First-principles data

Within r2SCAN + Landauer transport, the bcc Mo(110) / ThSi2-type LaSi2(100) junction (from bottom to top, interface supercell of 26:3 surface cells, strain no more than 1.4%, close-packed rows 7° off those of the crystal before) (remark: this method missed its lab check on sharp joins of pure metals; an idealized interface; a layer is distorted or partly rebuilt; a lower structure may exist) is found to have an area-specific resistance of 2.66 fΩ m², an average electron reflection coefficient, incident from the bottom Mo of 78.7 %, a mean electron reflection probability for incidence from the upper LaSi2 of 54.9 % and a conductance per area from the Landauer formula of 0.2507 ×10¹⁵ S/m².